Calculated properties

LDA run on AuInSe2 in I4/mcm, tetragonal finished: calculated energy gap = 0.00 eV
PBEsol run on InS, sheet finished: ionisation energy = 6.43 eV
r2SCAN+D3(BJ) run on trigonal Se, biaxially strained by -0.5% in the (0001) plane finished: total energy per atom referenced to zero strain = 0.145 meV atom⁻¹, avg. in-plane stress (+ = tension) = -0.099 GPa
PW91 run on TlInTe5 in C2 (remark: doubtful: the gap is so narrow that the bands may be inverted) finished: hole effective mass (harmonic mean over directions) = 0.190 m_0
PBEsol run on AlAsO4 in I-4, tetragonal finished: formation energy from the elements = -2.03 eV/atom [observed: AlAsO4 (P3121): formation enthalpy -1431.1 kJ/mol (298.15 K)]
SevenNet-l3i5 (machine-learned potential) run on NiIn4 in I4/mmm, tetragonal finished: formation energy from the elements = -0.03 eV/atom
revPBE+D3(BJ) run on GaBP2 in P-4m2 finished: hole effective mass (harmonic mean over directions) = 0.267 m_0
r2SCAN run on ScAl3O6 in R3 finished: calculated energy gap = 5.32 eV